Computed values

β1-Cu3Al (Fm-3m, No. 225), Ge at the Al position (Ge(Al)), 1 out of 8 / r2SCAN+SOC / DOS near EF (about ±0.4 eV) 0.265 states/eV per atom
Ni3GeSe4 (Amm2, No. 38) / PBEsol / DOS near EF (about ±0.4 eV) 0.781 states/eV per atom
IrSn intermetallic (P-3m1, No. 164), W at the Sn position (W(Sn)), 1 out of 18 / HISS / DOS near EF (about ±0.4 eV) 0.309 states/eV per atom
Pd3S (Cmcm), P substituting for S, 25% P / HSEsol / DOS near EF (about ±0.4 eV) 0.337 states/eV per atom
Sc3Rh2In3 intermetallic (P-62m, No. 189), Sn at the In position (Sn(In)), 1 out of 9 / r2SCAN+SOC / DOS near EF (about ±0.4 eV) 0.574 states/eV per atom
hexagonal TiB2 / TPSS / DOS near EF (about ±0.4 eV) 0.136 states/eV per atom
Sc2Ge3S3Te3 (R3m, No. 160), Mg at the Sc position (Mg(Sc)) (3-fold site), 1 out of 6 / rVV10 / DOS near EF (about ±0.4 eV) 0.166 states/eV per atom
MgHf5Ir6 intermetallic (C2/m, No. 12) / r2SCAN+rVV10 / DOS near EF (about ±0.4 eV) 0.511 states/eV per atom
Sr5Bi3 intermetallic (P63/mcm, No. 193), Eu at the Sr position (Eu(Sr)) (14-fold site), 1 out of 20 / PBEsol / DOS near EF (about ±0.4 eV) 0.432 states/eV per atom / spin polarisation in the vicinity of the Fermi level 41.02 % / highest spin magnetic moment among all atomic sites 6.954 μB
PdAu3In2 intermetallic (C2/m, No. 12), Cd at the Au position (Cd(Au)) (next to 8 Au, 3 In and 1 Pd), 1 out of 18 / rev-vdW-DF2 / DOS near EF (about ±0.4 eV) 0.321 states/eV per atom
ZnSe (zinc selenide) (Fm-3m, No. 225) / r2SCAN / DOS near EF (about ±0.4 eV) 0.316 states/eV per atom
Hf2TaNbN2 (hafnium tantalum niobium nitride) (P4mm, No. 99) / PBEsol / DOS near EF (about ±0.4 eV) 0.461 states/eV per atom / enthalpy of mixing ΔH_mix from the P4/nmm end members HfNbN and HfTaN -0.935 meV atom⁻¹
HfZr2AlN (hafnium zirconium aluminum nitride) (Cmcm, No. 63) / r2SCAN+D3(BJ)-ATM / DOS near EF (about ±0.4 eV) 0.517 states/eV per atom / enthalpy of mixing ΔH_mix from the Cmcm end members Hf3AlN and Zr3AlN 2.950 meV atom⁻¹
C15 ScIr2 (Fd-3m, No. 227), Y at the Sc position (Y(Sc)), 1 out of 8 / r2SCAN / DOS near EF (about ±0.4 eV) 0.753 states/eV per atom
MoRu6Co3 (P3m1) / OFR2 / DOS near EF (about ±0.4 eV) 1.004 states/eV per atom / spin polarisation in the vicinity of the Fermi level -11.43 % / highest spin magnetic moment among all atomic sites 1.499 μB
CaRuPd2Ga4 (R-3m), Sr substituting for Ca, 1 in 4 / TM / DOS near EF (about ±0.4 eV) 0.409 states/eV per atom
HfZnAl2 intermetallic (P4/mmm, No. 123), Cu at the Zn position (Cu(Zn)), 1 out of 8 / r2SCAN / DOS near EF (about ±0.4 eV) 0.246 states/eV per atom
AuAgBiSe3 (gold silver bismuth selenide) (P21/m, No. 11) / BEEF-vdW / DOS near EF (about ±0.4 eV) 0.421 states/eV per atom
TiNbCN (P-6m2, No. 187), P at the C position (P(C)) (next to 5 Nb), 16.7% P substitution / r2SCAN+SOC / DOS near EF (about ±0.4 eV) 0.460 states/eV per atom
Sr5Au2Sn5 intermetallic (C2/m, No. 12), neutral Sr monovacancy (V(Sr)) (next to 1 Au, 8 Sn and 5 Sr), supercell of 36 atoms / r2SCAN / DOS near EF (about ±0.4 eV) 0.539 states/eV per atom
Nb3Si2 (niobium silicide) (P4/mbm, No. 127), Sn at the Si position (Sn(Si)), 1 out of 12 / HSE06 / DOS near EF (about ±0.4 eV) 0.440 states/eV per atom
CdIn2Se4 (cadmium indium selenide) (I41/amd, No. 141) / PBEsol (remark: doubtful: the average over energy may be far from the value at the Fermi level itself, and can even change the other way) / DOS near EF (about ±0.4 eV) 0.260 states/eV per atom
TaNbCN (R-3m, No. 166) / PBEsol / DOS near EF (about ±0.4 eV) 0.330 states/eV per atom
RuZn3 intermetallic (I4/mmm, No. 139) / PBEsol / DOS near EF (about ±0.4 eV) 0.441 states/eV per atom
Ca2Ag4ZnGa3 (P-4m2), neutral Ag vacancy (site 3 of 3), 30-atom cell / HISS / DOS near EF (about ±0.4 eV) 0.378 states/eV per atom
Hf2MoPtSi2 (hafnium molybdenum platinum silicide) (Pmn21, No. 31), Zr at the Hf position (Zr(Hf)) (9-fold site), 1 out of 8 / PBEsol / DOS near EF (about ±0.4 eV) 0.565 states/eV per atom
Hf4TaSe10 (hafnium tantalum selenide) (C2/m, No. 12), neutral H at an interstitial site (H(i)), supercell of 30 atoms / HISS / DOS near EF (about ±0.4 eV) 0.148 states/eV per atom
Sc7As2Te2 (Imm2) / LDA (remark: doubtful: the average over energy may be far from the value at the Fermi level itself, and can even change the other way) / DOS near EF (about ±0.4 eV) 1.063 states/eV per atom
LaNi6Ge4 (lanthanum nickel germanide) (P-6m2, No. 187) / r2SCAN / DOS near EF (about ±0.4 eV) 0.575 states/eV per atom
ScTaFe4 intermetallic (F-43m, No. 216), neutral Ta antisite on the Sc site (Ta(Sc)), supercell of 24 atoms / HSE06 / DOS near EF (about ±0.4 eV) 0.344 states/eV per atom / spin polarisation in the vicinity of the Fermi level 43.47 % / total spin moment per cell 34.13 μB / highest spin magnetic moment among all atomic sites 2.919 μB
Ba3TaSn2O9 (barium tantalum tin oxide) (P2/m, No. 10), neutral Ba monovacancy (V(Ba)) (site 1 of 2), supercell of 30 atoms / LDA / DOS near EF (about ±0.4 eV) 0.022 states/eV per atom
Ag5In2Sn (Pmmm) / PBEsol / DOS near EF (about ±0.4 eV) 0.332 states/eV per atom